First-principles data

| formula | symmetry | case | theory | remark | result |
|---|---|---|---|---|---|
| amorphous SiO2 surface bearing 1.4 free OH groups per square nanometer | - | etch step (*O)3Si(OH) + HCl(g) → (*O)2SiCl(OH) + *OH (HCl breaking the Si-O back bond), four-coordinate Si site, Si-O = 1.62/1.64/1.64/1.66 Å in the initial state, 1.66 Å bond dissociates, 1.45 nm² periodic cell | transition-state theory on r2SCAN+rVV10 | this method missed its lab check on barriers; one patch of a glass that a learned potential made; one site of one small amorphous model; other bonds change too; the surface is metastable, as it has a lower form | decadic logarithm of the barrier-crossing frequency per vacant site in s⁻¹ from the gas at 1 Torr and 25 °C -11.2; decadic logarithm of the barrier-crossing frequency per vacant site in s⁻¹ from the gas at 1 Torr and 250 °C -5.5; decadic logarithm of the barrier-crossing frequency per vacant site in s⁻¹ from the gas at 1 Torr and 600 °C -2.5; log base 10 of the per-second reaction rate constant of the adsorbed species at 25 °C -8.8; log base 10 of the per-second reaction rate constant of the adsorbed species at 250 °C 0.1; log base 10 of the per-second reaction rate constant of the adsorbed species at 600 °C 4.9 |
| gas-phase reaction TaF5 + H2S → TaF4(SH) + HF | - | - | transition-state theory on ωB97M-V//PBE0-D3(BJ) | not checked against measurements; the saddle lies below the separated products; the barrier from the reactants' complex may be much higher | log10 of the pseudo-first-order rate coefficient (s⁻¹) at 200 °C under 100 Pa of the co-reactant -1.6; log10 of the pseudo-first-order rate coefficient (s⁻¹) at 300 °C under 100 Pa of the co-reactant -0.9; log10 of the pseudo-first-order rate coefficient (s⁻¹) at 400 °C under 100 Pa of the co-reactant -0.3 |
| pristine Mo(110) | - | inhibitor layer of octylphosphonic acid (bound by OctPO3H2 → PC8H18O3* + ½ H2), surface cell area 1.54 nm² | rev-vdW-DF2//r2SCAN+rVV10 | r2SCAN+rVV10 missed its lab check on layers' densities and losses | mean reaction energy of the molecules added between 0 and 0.7 per nm² -3.20 eV; mean reaction energy of the molecules added between 0.7 and 1.3 per nm² -3.15 eV; mean reaction energy of the molecules added between 1.3 and 2 per nm² -2.89 eV; mean reaction energy of the molecules added between 2 and 2.6 per nm² -2.87 eV; mean reaction energy of the molecules added between 2.6 and 3.3 per nm² -3.33 eV; mean reaction energy of the molecules added between 3.3 and 3.9 per nm² -3.55 eV |
| the reaction Ti(C6H6)2(g) + 3 AlH3(N(CH3)3)(g) → Al3Ti(s) + C6H6(g) + 3 N(CH3)3(g) + 9/4 C2H4(g) + 3/2 CH4(g) | - | - | optB88-vdW//rev-vdW-DF2 | this method missed its lab check, putting depositions too far uphill | ΔE_rxn (electronic) -1.96 eV; reaction Gibbs energy at 200 °C with all gaseous species at partial pressures of 1 bar -4.01 eV; reaction Gibbs energy at 300 °C with all gaseous species at partial pressures of 1 bar -4.54 eV; reaction Gibbs energy at 400 °C with all gaseous species at partial pressures of 1 bar -5.05 eV |
| N on O's site in amorphous In-Ga-Zn oxide (In:Ga:Zn = 1:1:4) | - | at an O site originally bonded to Ga at 1.82 Å, Zn at 1.90 Å, Zn at 1.94 Å, Fermi level at the conduction band minimum, against ½N2 and ½O2 | DD-PBE0 | a learned potential made the glass; not checked against measurements, and a related check on crystals missed; a single hole may be bound too weakly; one site in one model | formation energy at charge 0 4.52 eV |
| an O vacancy near the interface of amorphous HfO2 on amorphous In3GaZn2O8 | - | 0.0 Å into the amorphous HfO2 from interface 2, total charge +1, reaction: H in the O vacancy → the vacancy + H on a nearby anion | HISS | one path at one site in one model; the reactants have a lower arrangement; the products have a lower arrangement; not checked against measurements | ΔE_rxn 1.32 eV |
| gas-phase reaction Ir(C5Me5)(C2H4)2 → Ir(C2H4)2 + C5Me5 | - | - | PBE0-D3(BJ) | - | shortest Ir-C bond length to the leaving ligand in the reactant 2.175 angstrom; longest Ir-C contact to the leaving ligand before dissociation, in the reactant 2.250 angstrom; sum of Wiberg-Mayer bond orders to the leaving ligand 1.24; total Bader charge of the departing ligand in the reactant complex -0.13 e; unrelaxed electronic dissociation energy 533 kJ mol⁻¹ |
| the gas-phase dissociative ionization e⁻ + Ru(EtCp)(CO)2 → Ru(CO)2⁺ + EtCp + 2 e⁻ | - | - | B2GP-PLYP-D3(BJ)//ωB97X-D3(BJ) | not checked against measurements | thermochemical onset at 0 K 12.04 eV |
| 3C-SiC (F-43m) with Al on 0.926% of the C sites (4.5×10²⁰ cm⁻³) | - | periodic array of neutral dopants, at the undoped r2SCAN lattice, site symmetry -43m | r2SCAN | not checked against measurements | mean nearest-neighbour distance of aluminum 2.210 angstrom; Al displacement from the substitutional site 0.00 angstrom; total magnetic moment per dopant 1 μB; mean nearest-neighbour distance at the substitution site in the pristine host 1.887 angstrom |
| CaPb3 | Pm-3m | at the r2SCAN equilibrium geometry | HSE06 | the lattice has imaginary phonons at 295 K in one or more functionals | ⟨vF⟩ 10.6 ×10⁵ m/s |
| diamond (carbon) | - | boron interstitial defect (B(i)), electrically neutral, paramagnetic with 1 unpaired e⁻ | PBEsol (partly with r2SCAN force constants) + T-matrix | not checked against measurements; leaves out scattering by the defect's spin or reorientation; from a small supercell, whose images affect the defect strongly | resonant frequency of phonon–defect scattering 8.6 THz |
| gaseous Si(OMe)3⁺ | - | singlet, cation of: trimethoxosilicon | ωB97X-D3(BJ) | - | Hirshfeld charge of the silicon atom 0.83 e; q_Hirshfeld per OCH₃ ligand 0.05 e |